Computed values

formula  space group  method  remark  mixing energy relative to Rb2CuAuCl2Br4 and K2CuAuCl2Br4 in the I4/mmm structure [meV atom⁻¹]
KRb3Cu2Au2Cl4Br8  P-4m2, no. 115  HSE  doubtful: the cell and its end members may not have kept one structure  0.039